Computed values

- monoclinic ZrO2 in P21/c, Al on Zr's site next to a vacancy of O, charge -1, on the O site with 4 Zr at 2.15 to 2.27 Å, atom: Zr with 6 O at 2.07 to 2.30 Å, 2.1 Å from the defect: r2SCAN ΔSCF (remark: such values missed their lab check, which had only other elements) Zr 3d BE shift vs. pristine crystal -1.27 eV, initial-state component of the zirconium 3d XPS chemical shift, referenced to the defect-free host -0.69 eV, final-state contribution to the Zr 3d core-level shift relative to the perfect crystal -0.58 eV